Simulation summary

bare W(110), ZrCl4 adsorbed on a full inhibitor layer of aniline (bound by aniline → C6H6N* + ½ H2; 2.0 per nm²), 1.48 nm² cell
functional: transition-state theory on r2SCAN+rVV10
remark: not checked against measurements; the reference layer relaxed to a lower form; with estimated vibrations
activation energy of non-dissociative desorption at 250 °C (Arrhenius): 2.31 eV
log10 A (s⁻¹), molecular desorption, 250 °C: 17.7
log10(k_des/s⁻¹) for molecular desorption at 150 °C: -9.9
log10(k_des/s⁻¹) for molecular desorption at 250 °C: -4.6
log10(k_des/s⁻¹) for molecular desorption at 350 °C: -1.0

alpha-quartz SiO2, complex formed by Zr substituting for Si and an O monovacancy (Zr(Si)–V(O)), charge -1, spin 1/2, about C1 symmetry, nucleus: O with 2 Si at 1.60 to 1.68 Å, 3.91 Å from the atom with the most spin
functional: DD-PBE0 on HSE06 geometries
¹⁷O isotropic hyperfine coupling constant: -4.31 MHz
¹⁷O anisotropic hfi parameter (A∥ − a)/2: -1.76 MHz
¹⁷O nuclear quadrupole coupling e²Qq/h: -4.98 MHz
site spin magnetisation (Voronoi-cell integration): 0.013 electrons